DFT results

one Se atom on free-standing monolayer h-BN with a 21.8° tilt boundary of pentagons and heptagons, with N-N bonds, the relaxed defect's two sides differ, and one is called the upper
functional: transition-state theory on r2SCAN+rVV10
remark: not checked against measurements; bonds of the sheet break open; the atom probably desorbs more easily than it passes; rough, by a factor of ten or more; no tunnelling
decadic log of the permeation rate constant (s⁻¹) from the landing site, approach from above, 25 °C: -56.3
log10 of the prefactor for crossing the barrier through the sheet in s⁻¹ (from where it lands from above, 25 °C): 12.5
decadic log of the permeation rate constant (s⁻¹) from the landing site, approach from above, 400 °C: -18.0
log10 of the prefactor for crossing the barrier through the sheet in s⁻¹ (from where it lands from above, 400 °C): 12.5